Calculated properties

NdRe2Fe10 in Immm
functional: r2SCAN+DMFT at 600 K with a fixed double counting
relative change in ρ at one-tenth of the assumed scattering rate: 8 %
paramagnetic DMFT electronic thermal conductivity at 600 K: 15.3 W m-1 K-1

Heusler Ni2MnGe
functional: r2SCAN+DMFT at 600 K with a fixed double counting
relative change in ρ at one-tenth of the assumed scattering rate: 28 %
DMFT power factor in the paramagnetic state at 600 K: 2.8 μW/(cm K²)
paramagnetic DMFT electronic thermal conductivity at 600 K: 15.8 W m-1 K-1

NdFe2P2 in I4/mmm, j: 1.3, double counting: fixed, bands: r2scan, kelvin: 600
functional: r2SCAN+DMFT at 600 K with J = 1.3 eV and a fixed double counting
relative change in ρ at one-tenth of the assumed scattering rate: 45 %
paramagnetic DMFT electronic thermal conductivity at 600 K: 15.5 W m-1 K-1